Calculated properties

formula & functional & hole effective mass (harmonic mean over directions) [mₑ] \\
\hline
marcasite-type iron diphosphide & DFT (r2SCAN) & 1.637 \\